We ran r²SCAN ΔSCF on r²SCAN+rVV10 geometries on a surface O atom (bonded to H and Si, and to W of the adsorbate; donating an H bond to O; 0.3 Å below the adsorbate-free surface's top heavy atom) beside the adsorbed product of the step O-WF5* + Si2H6 → O-WHF4* + SiH2(SiH3)F (earlier: WF6 binds at O-H and loses F as HF) on α-cristobalite SiO2(101) with 4.9 Q³ silanols/nm² (areal coverage of 0.61 per square nanometer) (remark: its lab check passed, but had no case like this; the product may have lower forms) and found that its EB(O 1s) (adsorbate-free surface E_vac = 0, calibrated to one experimental line) is 538.72 eV, its O 1s relative binding energy (substrate line set to zero) is 0.75 eV, its O 1s initial-state shift vs. the substrate line is 0.65 eV and its final-state term of ΔEB(O 1s) relative to the substrate peak is 0.10 eV. We ran ωB97M(2)//PBE0-D3(BJ) on the gas-phase reaction SbCl3(PMe3) → SbCl3 + PMe3 (remark: not checked against measurements) and found that its bond dissociation enthalpy, ΔH_298 is 51.1 kJ/mol.